Calculated properties

We ran DFT (PBE) on the (112̄0) ordered YSc₀.₅Ga₀.₅N₂ surface (R3m) (4.9-Å-thick slab) (remark: doubtful: it includes the strain energy of another functional's geometry) and found that its specific surface energy is 1.8 J m⁻².
When P at the O position (P_O) (next to 2 Si) in GeSiN₂O (Cm) (on 1 of 6 sublattice sites) is calculated with DFT (PBEsol), the a is 5.623 Å, the unit-cell edge length b is 9.394 Å, the unit-cell edge length c is 4.980 Å, the doped-site bond distance d_avg, averaged over the 2 nearest neighbours is 2.215 Å and the change in cell volume per atom is 2.626 %.